{"compound": "Pt(CH2CHCH2)(a) → Pt(a) + CH2CHCH2(a) on the (111) face of platinum", "method": "optB88-vdW//rev-vdW-DF2", "remark": "this method puts whole depositions too far uphill", "energy of reaction with all species adsorbed separately [eV]": 0.37}
{"compound": "SiH4* + F* → SiH3* + HF* at the Si-terminated (10-12) facet of TaSi2 with 15.7 F per nm² already preadsorbed", "system": "1.53 nm² cell", "method": "r2SCAN+rVV10//rev-vdW-DF2", "remark": "not checked against measurements; the surface itself rearranges; the layer rearranges into a lower form than its reference; an adsorbed state may be short-lived; it may split as it lands; the layer rearranges into a higher form than its reference, and a lower one may exist; the layer has a lower arrangement that the search missed; the search may have missed a lower arrangement of the layer; may include a further rebuilding of the surface", "energy of reaction with all species adsorbed separately [eV]": 1.85}
{"compound": "SiH3CH3* → CH3* + SiH3* on Si-terminated CoSi2(111) with 16.1 preadsorbed Si atoms/nm²", "system": "1.12 nm² cell", "method": "optB88-vdW//rev-vdW-DF2", "remark": "not checked against measurements", "energy of reaction with all species adsorbed separately [eV]": -0.99}
{"compound": "amorphous SiBCN with 8% H (modelled as Si28B24N54C8H10)", "system": "reaction B-C + CH3OH → B-OCH3 + H-C of one molecule with one B-C bond, lowest found in a search over such bonds", "method": "rev-vdW-DF2 on r2SCAN+rVV10 geometries", "remark": "the same calculation in r2SCAN+rVV10 missed its lab check on reaction energies; the glass is a bond-switching model; this glass's gap and easiest reactions may be those of defects; the attacked bond doesn't fully break", "energy of the product minus that of the free molecule plus the empty glass [eV]": -2.22}
{"compound": "hydroxylated wurtzite ZnO(0001) with 5.6 bridging OH/nm²", "system": "reaction O-H* + Zn(acac)2 → O-Zn(acac)* + Hacac (first ligand exchange), 1.08 nm² cell", "method": "r2SCAN+rVV10", "remark": "not checked against measurements; the polar slab has an unscreened field", "energy of reaction between isolated reactants and isolated products [eV]": -0.19, "energy of the adsorbed products relative to the separated reactants, before desorption [eV]": -1.05, "E_des of the gaseous product [eV]": 0.87}
{"compound": "AlH(acac)* → AlH* + acac* over the Al-terminated NiAl(100) slab", "system": "acac: acetylacetonate", "method": "RPBE//rev-vdW-DF2", "remark": "this method puts whole depositions too far uphill", "energy of reaction with all species adsorbed separately [eV]": -0.25}
{"compound": "WO3 in the amorphous state", "system": "reaction W-O + NH3 → W-NH2 + H-O of one molecule with one W-O bond, at one 1.83 Å bond picked for a low product, with the attacked W bonded to 6 O, and the leaving O to 2 W at an angle of 112° to the bond", "method": "r2SCAN on r2SCAN+rVV10 geometries", "remark": "the same calculation in r2SCAN+rVV10 missed its lab check on reaction energies; a learned potential made the glass; other bonds change too; its cells are open ones, with large voids; the search is unsure in glasses with a metal; the attacked bond doesn't fully break", "energy of the product minus that of the free molecule plus the empty glass [eV]": -0.38}
{"compound": "GaF3(01-12) at its fivefold site", "system": "ligand transfer F* + GeCl4 → Cl* + GeFCl3, which hands Cl to a top Ga atom (originally bonded to 5 F), 2.01 nm² cell", "method": "rev-vdW-DF2//r2SCAN+rVV10", "remark": "not checked against measurements; the ligand ends on another atom", "reaction energy from the strongest-bound state located to the separated products [eV]": 0.98}
{"compound": "AlH(CH3)2Cl* + NiCl* → Al(CH3)2Cl* + NiHCl* step on the (10-11) surface of Ni2Al3 with Al termination", "method": "RPBE//rev-vdW-DF2", "remark": "this method puts whole depositions too far uphill", "energy of reaction with all species adsorbed separately [eV]": 0.13}
{"compound": "MoF5* + SiCl3* → MoF4* + SiCl3F* step on the (110) surface of Mo5Si3 with Si termination", "method": "optB88-vdW//rev-vdW-DF2", "remark": "this method puts whole depositions too far uphill", "energy of reaction with all species adsorbed separately [eV]": 0.46}
{"compound": "reaction MoO2(CH3C(O)CHC(CH2)O)(acac)* → MoO2(acac)* + CH3C(O)CHC(CH2)O* on Mo(111)", "system": "acac: acetylacetonate", "method": "RPBE//rev-vdW-DF2", "remark": "this method puts whole depositions too far uphill", "energy of reaction with all species adsorbed separately [eV]": -0.71}
{"compound": "LaAlO3 in the amorphous state", "system": "reaction Al-O + HF → Al-F + H-O of one molecule with one Al-O bond, at one 1.79 Å bond picked as typical, with the attacked Al bonded to 4 O, and the leaving O to 2 Al and 1 La at angles of 93° and 126° to the bond", "method": "r2SCAN+rVV10", "remark": "this method missed its lab check on reaction energies; a learned potential made the glass; other bonds change too; the search is unsure in glasses with a metal; the molecule falls apart with no barrier; the attacked bond doesn't fully break; includes a lasting rearrangement of the glass", "energy of the product minus that of the free molecule plus the empty glass [eV]": -0.83}
{"compound": "dissociation of adsorbed CH3OH into adsorbed CH2OH and H on C2H5-precovered Ru(10-15) (5.9 C2H5 per nm²)", "system": "1.35 nm² cell", "method": "optB88-vdW//rev-vdW-DF2", "remark": "not checked against measurements; the layer rearranges into a higher form than its reference, and a lower one may exist; the layer rearranges into a lower form than its reference; the layer has a lower arrangement that the search missed; the search may have missed a lower arrangement of the layer", "energy of reaction with all species adsorbed separately [eV]": 0.21}
{"compound": "bare germanium (001) wafer surface, 2×1 reconstructed", "system": "reaction Si2H6(g) → Si2H5* + H* (dissociative adsorption; Si2H5 goes to the Ge atom and H to the B atom) at the two atoms of one dimer (bare Ge and bare B), 2.56 nm² cell", "method": "r2SCAN+rVV10", "remark": "not checked against measurements; one fragment hasn't reached its own site; other bonds change too", "energy change on going from the separated reactants to the product [eV]": -0.76}
{"compound": "cyclo[C(O)CHCHCHCHCH]_ads → cyclo[CCHCHCHCHCH]_ads + O_ads at the rhodium (100) surface", "method": "rev-vdW-DF2", "remark": "not checked against measurements", "energy of reaction with all species adsorbed separately [eV]": 0.65}
{"compound": "the reaction Al(Me-amd)(C2H5)* → Al(C2H5)* + Me-amd* on Al/Ru-terminated RuAl(110)", "system": "Me-amd: N,N'-dimethylacetamidinate", "method": "RPBE//rev-vdW-DF2", "remark": "this method puts whole depositions too far uphill", "energy of reaction with all species adsorbed separately [eV]": -0.21}